Simulation summary

[rev-vdW-DF2] clean RuAl(110) surface, ordered monolayer of the phosphonic acid C4H11O3P (R-PO(OH)2 → RPO3* + H2, R = butyl), 2-molecule cell, 3.19 molecules/nm² (remark: r2SCAN+rVV10's magnetism here may be an artefact; the molecules pull a cation off the surface, and may etch it): number of gauche bonds in the tails = 0 per cell, mean number of bonds to the surface = 3.5 per molecule, mean bond length from the molecule's O to the surface's Al = 1.84 Å, bond length from the molecule's O to the surface's Ru = 2.23 Å
[rev-vdW-DF2] clean rutile SnO2(110), ordered monolayer of the phosphonic acid C11H25O3P (R-PO(OH)2 → RPO3H* + H*, R = undecyl, H* on a surface anion), 1-molecule cell, 2.33 molecules/nm² (remark: sensitive to the slab's thickness; protons moved, so the layer isn't quite the equation's product): number of gauche bonds in the tails = 0 per cell, mean number of bonds to the surface = 2 per molecule, mean bond length from the molecule's O to the surface's Sn = 2.06 Å
[rev-vdW-DF2] adsorbate-free Re(0001) surface, ordered monolayer of the phosphonic acid C4H11O3P (R-PO(OH)2 → RPO3H* + ½ H2, R = butyl), 1-molecule cell, 5.08 molecules/nm²: number of gauche bonds in the tails = 0 per cell, mean number of bonds to the surface = 3 per molecule, mean bond length from the molecule's O to the surface's Re = 2.28 Å
[rev-vdW-DF2] adsorbate-free Nb(110) surface, ordered monolayer of the carboxylic acid C19H38O2 (R-COOH → RCOO* + ½ H2, R = octadecyl), 2-molecule cell, 5.21 molecules/nm² (remark: a carboxylate has bent over, and binds through its carbon too): number of gauche bonds in the tails = 0 per cell, mean number of bonds to the surface = 8.5 per molecule, mean bond length from the molecule's O to the surface's Nb = 2.27 Å, mean bond length from the molecule's C to the surface's Nb = 2.50 Å
[rev-vdW-DF2] bare Cu(100), ordered monolayer of the sulfonic acid C10H5F17O3S (R-SO3H → RSO3* + ½ H2, R = 1H,1H,2H,2H-perfluorodecyl), 2.25 molecules per nm², 1 per cell: number of gauche bonds in the tails = 0 per cell, mean number of bonds to the surface = 4 per molecule, mean bond length from the molecule's O to the surface's Cu = 2.21 Å
[rev-vdW-DF2] adsorbate-free Ti(0001) surface, ordered monolayer of the amine C4H11N (R-NH2 → RNH2*, R = butyl), 1-molecule cell, 4.49 molecules/nm² (remark: r2SCAN+rVV10's magnetism here may be an artefact; without spin, though the layer may be magnetic): number of gauche bonds in the tails = 0 per cell, mean number of bonds to the surface = 1 per molecule, bond length from the molecule's N to the surface's Ti = 2.24 Å
[rev-vdW-DF2] bare hex-La2O3(0001), ordered monolayer of the alcohol C10H5F17O (R-OH → RO* + H*, R = 1H,1H,2H,2H-perfluorodecyl, H* on a surface anion), 2-molecule cell, 3.74 molecules/nm² (remark: includes a rearrangement of the surface): number of gauche bonds in the tails = 0 per cell, mean number of bonds to the surface = 2.5 per molecule, mean bond length from the molecule's O to the surface's La = 2.63 Å
[rev-vdW-DF2] adsorbate-free Al(111) surface, ordered monolayer of the alcohol C8H18O (R-OH → RO* + ½ H2, R = octyl), 1-molecule cell, 3.63 molecules/nm²: number of gauche bonds in the tails = 0 per cell, mean number of bonds to the surface = 2 per molecule, mean bond length from the molecule's O to the surface's Al = 1.94 Å
[rev-vdW-DF2] bare monoclinic HfO2(001), ordered monolayer of the carboxylic acid C12H22O2 (R-COOH → RCOO* + H*, R = undec-10-enyl, H* on a surface anion), 3.79 molecules per nm², 1 per cell (remark: includes a rearrangement of the surface): number of gauche bonds in the tails = 0 per cell, mean number of bonds to the surface = 3 per molecule, mean bond length from the molecule's O to the surface's Hf = 2.34 Å
[rev-vdW-DF2] bare Ag(111), ordered monolayer of the alkyne C14H26 (R-C≡CH → RCC* + ½ H2, R = dodecyl), 4.63 molecules per nm², 1 per cell: number of gauche bonds in the tails = 0 per cell, mean number of bonds to the surface = 3 per molecule, mean bond length from the molecule's C to the surface's Ag = 2.30 Å
[rev-vdW-DF2] hydroxylated wurtzite ZnO(0001), with 5.6 bridging OH per nm², ordered monolayer of the silanetriol C12H28O3Si (O-H* + R-Si(OH)3 → O-Si(OH)2R* + H2O, R = dodecyl), 2-molecule cell, 3.7 molecules/nm² (remark: the polar slab has an unscreened field; the silanes aren't cross-linked; protons moved, so the layer isn't quite the equation's product; includes a rearrangement of the surface): number of gauche bonds in the tails = 0 per cell, mean number of bonds to the surface = 2.5 per molecule, mean bond length from the molecule's Si to the surface's O = 1.63 Å, mean bond length from the molecule's O to the surface's Zn = 2.04 Å
[rev-vdW-DF2] bare θ-TaN(0001), ending in Ta, ordered monolayer of the carboxylic acid C11H5F17O2 (R-COOH → RCOO* + ½ H2, R = 1H,1H,2H,2H-perfluorodecyl), 1-molecule cell, 3.36 molecules/nm² (remark: a carboxylate has bent over, and binds through its carbon too): number of gauche bonds in the tails = 0 per cell, mean number of bonds to the surface = 9 per molecule, mean bond length from the molecule's O to the surface's Ta = 2.25 Å, mean bond length from the molecule's C to the surface's Ta = 2.46 Å
[rev-vdW-DF2] bare Co(0001), ordered monolayer of the amine C10H6F17N (R-NH2 → RNH2*, R = 1H,1H,2H,2H-perfluorodecyl), 3.81 molecules per nm², 2 per cell: number of gauche bonds in the tails = 0 per cell, mean number of bonds to the surface = 1 per molecule, mean bond length from the molecule's N to the surface's Co = 2.12 Å
[rev-vdW-DF2] bare Ni(111), ordered monolayer of the amine C8H19N (R-NH2 → RNH2*, R = octyl), 5.5 molecules per nm², 2 per cell (remark: not every molecule is bonded to the surface): number of gauche bonds in the tails = 0 per cell, mean number of bonds to the surface = 0.5 per molecule, bond length from the molecule's N to the surface's Ni = 2.01 Å